{"compound": "K2SO4", "space_group": "Pnma", "method": "hybrid DFT (HSE06)", "calculated bandgap [eV]": 7.37}
{"compound": "ZnGdCsTe3", "space_group": "Cmcm, #63", "method": "r2SCAN+rVV10", "E_f [eV per atom]": -1.29}